r²SCAN predicts that AlZnPt2Sr2 [No. 72] has an ε2 at 3 eV excluding the intraband (Drude) term of 9.0 and an ε2 at 5 eV excluding the intraband (Drude) term of 3.7.

r²SCAN predicts that Au2Cu [No. 12] has a g(EF) of 0.26 per eV per atom.

HSE06 predicts that C3H3N5O4 [P21/c] has a computed electronic band gap of 4.33 eV.

HSE06 gives Sn3Ni5Sr [No. 63] a computed electronic band gap of 0.00 eV.

r²SCAN predicts that Rh2Ca2Sb [No. 15] has an intensity reflection coefficient at 450 nm of 49 %, an intensity reflection coefficient at 550 nm of 51 %, an intensity reflection coefficient at 633 nm of 53 % and an intensity reflection coefficient at 650 nm of 53 %.

r²SCAN gives Ti3Te3S [P21/m] a minimum titanium–sulfur bond distance d_min of 2.40 Å and a minimum titanium–tellurium bond distance d_min of 2.70 Å.

r²SCAN predicts that CuCaRb2F6 [No. 123] has a magnetic moment of 0.00 μB/atom.

r²SCAN predicts that AlAu2BaGe [No. 129] has a DOS at EF with SOC of 0.43 per eV per atom.

r2SCAN shifted to the HSE06 gap predicts that ReCuBa2O6 [No. 166] has a computed absorption threshold measured from the band-gap energy of 0.03 eV, a direct-transition absorption onset at α = 10 × 10⁴ cm⁻¹ of 1.82 eV, an absorption coefficient at 589 nm from direct transitions of 25 per μm and an ideal solar cell efficiency for a 0.5 μm thick absorber with direct absorption only of 28.7 %.

r2SCAN+rVV10 predicts that K5Eu3Cl12 [P-62m] has a magnetic moment of 0.00 μB/atom.

r2SCAN+U gives NiCdTl2F6 [No. 225] a V/N of 15.2 Å³ per atom.

r²SCAN predicts that Y6Pd2Zn [Immm] has a magnetic moment of 0.00 μB/atom.

r²SCAN predicts that copper(I) perrhenate [No. 110] has an average Bader volume of Cu of 12.5 Å3, an average Bader volume of Re of 11.9 Å3 and an average Bader volume of O of 16.1 Å3.

r2SCAN+U+rVV10 gives Cr3SeI7 [P3m1] an average Bader volume of Cr of 11.7 Å3, an average Bader volume of Se of 31.9 Å3 and an average Bader volume of I of 40.0 Å3.

r²SCAN predicts that FeCaB4 [No. 55] has a V/N of 9.4 Å³ per atom.

r²SCAN gives Pt2YGe2 [No. 12] a computed electronic band gap of 0.00 eV.